DFT results

| crystal | case | theory | remark | isotropic part of the ¹⁹⁷Au hyperfine tensor [MHz] | ¹⁹⁷Au hyperfine anisotropy parameter (A_∥ − a_iso)/2 [MHz] |
|---|---|---|---|---|---|
| diamond cubic Si | gold–gallium complex (AuSi–GaSi), charge -1, spin 1/2, about Cs symmetry, nucleus: Au with 3 Si at 2.36 to 2.39 Å and 1 Ga at 2.65 Å, part of the defect, 2.39 Å from the atom with the most spin | PBEsol on HSE06 geometries | transition-metal guests' couplings missed their lab check; the orbital term is left out, and may be large | -14.4 | 15.5 |